Calculated properties

amorphous In-Ga-Zn-O (In:Ga:Zn = 1:3:6), Zn atom (bonded to 4 O; 3.98 Å from the defect) at an O vacancy (charge 0; the missing O was bonded to 1 Ga and 3 Zn; nearest metals Ga at 1.4 Å, Zn at 1.7 Å, Zn at 1.8 Å, Zn at 2.5 Å and Zn at 3.5 Å) by r2SCAN meta-GGA (remark: not checked against measurements; a learned potential made the glass; with the core hole its sign may differ) -> Zn 1s binding energy shift in the initial-state approximation, relative to the Zn mean in the pristine film 0.00 eV, initial-state Zn 1s core-level shift (CLS) from the same atom's binding energy in the pristine structure -0.01 eV
a-GaZnO (Ga:Zn = 1:2), Zn atom (bonded to 4 O; 3.65 Å from the defect) at an O vacancy holding one H (charge +1; as H on metal; the missing O was bonded to 1 Ga and 2 Zn; nearest metals Ga at 1.8 Å, Zn at 1.9 Å, Zn at 2.4 Å, Zn at 3.3 Å and Zn at 3.4 Å) by r2SCAN meta-GGA (remark: not checked against measurements; a learned potential made the glass; without the cell's charged background, about 0.2 eV higher per unit of positive charge; with the core hole its sign may differ) -> Zn 1s binding energy shift in the initial-state approximation, relative to the Zn mean in the pristine film -0.37 eV, initial-state Zn 1s core-level shift (CLS) from the same atom's binding energy in the pristine structure 0.19 eV